formula, system, theory, remark, result
MoO2(acac)2* → MoO(acac)2* + O* step on the (110) facet of Mo with a preadsorbed Zn layer of 14.3 per nm², "1.75 nm² cell, acac: acetylacetonate", harmonic transition-state theory on RPBE//rev-vdW-DF2, "may be too fast, as any rise to the separated fragments isn't counted; the reactant is unbound in this method, so this means little", log₁₀ of the forward rate constant k_f (s⁻¹) at 200 °C -10.0; log₁₀ of the forward rate constant k_f (s⁻¹) at 300 °C -6.1; log₁₀ of the forward rate constant k_f (s⁻¹) at 400 °C -3.4
the reaction CHCHCHCHCH* → CHCHCHCHC* + H* on Al/Ru-terminated RuAl(110), -, harmonic transition-state theory on RPBE//rev-vdW-DF2, -, log₁₀ of the forward rate constant k_f (s⁻¹) at 200 °C 13.0; log₁₀ of the forward rate constant k_f (s⁻¹) at 300 °C 13.1; log₁₀ of the forward rate constant k_f (s⁻¹) at 400 °C 13.1; base-10 logarithm of the per-site reverse rate constant in s⁻¹ at 300 °C and unit coverages 4.9
Ti(CH3)Cl3* → Ti(CH3)Cl2* + Cl* on Si-terminated C54-TiSi2(111) with preadsorbed N(CH3)2 at 3.7 nm⁻², surface cell area 1.36 nm², harmonic transition-state theory on r²SCAN+rVV10//rev-vdW-DF2, "the same calculation in rev-vdW-DF2 missed its lab check on clean surfaces' barriers; the barrier may be far too high, as the path may not begin at the reactant's lowest pose; the saddle has no imaginary mode on a rigid slab; the surface itself rearranges; the layer rearranges into a higher form than its reference, and a lower one may exist; may be too fast, as any rise to the separated fragments isn't counted", "log₁₀ of the forward rate constant k_f (s⁻¹) at 200 °C -3.7; log₁₀ of the forward rate constant k_f (s⁻¹) at 300 °C -1.2; log₁₀ of the forward rate constant k_f (s⁻¹) at 400 °C 0.5; log10 of the probability of reaction per impinging gas molecule at 300 °C, provided the layer does not block it -12.4"
reaction Ir(EtCp)(chd)* + O* → Ir(chd)* + cyclo[C(CH2CH3)(O)CHCHCHCH]* on Ir(211), "chd: 1,3-cyclohexadiene", harmonic transition-state theory on RPBE//rev-vdW-DF2, "an adsorbate's ring lies on the surface, and has nearly left its metal; a much lower path may exist; only an estimate, as no saddle converged", "common logarithm of the rate constant of the forward reaction in s⁻¹ per site, at 200 °C and unit coverages -25.5; common logarithm of the rate constant of the forward reaction in s⁻¹ per site, at 300 °C and unit coverages -18.8; common logarithm of the rate constant of the forward reaction in s⁻¹ per site, at 400 °C and unit coverages -14.1"
RhCl3* → RhCl2* + Cl* on Rh(111) already carrying 9.9 × 10¹⁴ CO/cm², surface cell area 1.01 nm², harmonic transition-state theory on rev-vdW-DF2, "this method missed its lab check on clean surfaces' barriers; may be too fast, as any rise to the separated fragments isn't counted", "log₁₀ of the forward rate constant k_f (s⁻¹) at 200 °C 7.6; log₁₀ of the forward rate constant k_f (s⁻¹) at 300 °C 8.6; log₁₀ of the forward rate constant k_f (s⁻¹) at 400 °C 9.4; log10 of the probability of reaction per impinging gas molecule at 300 °C, provided the layer does not block it 0.0"
the reaction SiH3Cl* → SiH3* + Cl* on Ni/Si-terminated NiSi(111) precovered with 1.9 Me-amd per nm², "1.54 nm² cell, Me-amd: N,N'-dimethylacetamidinate", harmonic transition-state theory on RPBE//rev-vdW-DF2, "an adsorbed state may be short-lived; the saddle has no imaginary mode on a rigid slab; the layer rearranges into a higher form than its reference, and a lower one may exist; the search may have missed a lower arrangement of the layer; a lower path, on which other bonds change too, may exist; the barrier may be too low, as DFT didn't follow the whole path; getting through the layer probably has a higher barrier", log₁₀ of the forward rate constant k_f (s⁻¹) at 200 °C 5.2; log₁₀ of the forward rate constant k_f (s⁻¹) at 300 °C 6.2; log₁₀ of the forward rate constant k_f (s⁻¹) at 400 °C 7.0
"AlH(CH3)2* → AlH(CH3)* + CH3* over NiAl(110) terminated by Al and Ni, CH3 precoverage 7.5 nm⁻²", surface cell area 0.94 nm², harmonic transition-state theory on RPBE//rev-vdW-DF2, "the layer rearranges into a lower form than its reference; an adsorbed state may be short-lived; the barrier may be far too high, as the path may not begin at the reactant's lowest pose; counts from the reactant's rearranged layer; the top may be too high, as its layer is in a higher form than the reactant's; the reactant is unbound in this method, so this means little", log₁₀ of the forward rate constant k_f (s⁻¹) at 200 °C 4.1; log₁₀ of the forward rate constant k_f (s⁻¹) at 300 °C 5.6; log₁₀ of the forward rate constant k_f (s⁻¹) at 400 °C 6.7
the reaction Ru(CO)4* → Ru(CO)3* + CO* on Ru(0001) precovered with 7.9 O per nm², 1.02 nm² cell, harmonic transition-state theory on RPBE//rev-vdW-DF2, a ligand is bound by another atom than usual, log₁₀ of the forward rate constant k_f (s⁻¹) at 200 °C 11.7; log₁₀ of the forward rate constant k_f (s⁻¹) at 300 °C 11.9; log₁₀ of the forward rate constant k_f (s⁻¹) at 400 °C 12.0
reaction AlCpI* → AlI* + (Cp)* on Al/Cu-terminated θ-CuAl2(101), -, harmonic transition-state theory on optB88-vdW//rev-vdW-DF2, the same calculation in rev-vdW-DF2 missed its lab check on barriers, log₁₀ of the forward rate constant k_f (s⁻¹) at 200 °C 9.5; log₁₀ of the forward rate constant k_f (s⁻¹) at 300 °C 10.0; log₁₀ of the forward rate constant k_f (s⁻¹) at 400 °C 10.4; base-10 logarithm of the per-site reverse rate constant in s⁻¹ at 300 °C and unit coverages 10.7
the reaction AlClI* → AlCl* + I* on Al/Cu-terminated η2-CuAl(001) (axes b < c < a), -, harmonic transition-state theory on RPBE//rev-vdW-DF2, -, log₁₀ of the forward rate constant k_f (s⁻¹) at 200 °C 9.4; log₁₀ of the forward rate constant k_f (s⁻¹) at 300 °C 10.0; log₁₀ of the forward rate constant k_f (s⁻¹) at 400 °C 10.3; base-10 logarithm of the per-site reverse rate constant in s⁻¹ at 300 °C and unit coverages 9.2
*PH2 → *PH + *H over Pt(111), -, harmonic transition-state theory on r²SCAN+rVV10//rev-vdW-DF2, the same calculation in rev-vdW-DF2 missed its lab check on barriers, log₁₀ of the forward rate constant k_f (s⁻¹) at 200 °C 11.9; log₁₀ of the forward rate constant k_f (s⁻¹) at 300 °C 12.0; log₁₀ of the forward rate constant k_f (s⁻¹) at 400 °C 12.2; base-10 logarithm of the per-site reverse rate constant in s⁻¹ at 300 °C and unit coverages 3.7
the reaction CH3CH* → CH3C* + H* on Si/Ti-terminated Ti5Si3(0001), -, harmonic transition-state theory on r²SCAN+rVV10//rev-vdW-DF2, "the same calculation in rev-vdW-DF2 missed its lab check on barriers; run without spin, with rev-vdW-DF2's change with spin added; the program warned about an electronic state", log₁₀ of the forward rate constant k_f (s⁻¹) at 200 °C 8.7; log₁₀ of the forward rate constant k_f (s⁻¹) at 300 °C 9.4; log₁₀ of the forward rate constant k_f (s⁻¹) at 400 °C 9.9; base-10 logarithm of the per-site reverse rate constant in s⁻¹ at 300 °C and unit coverages -1.2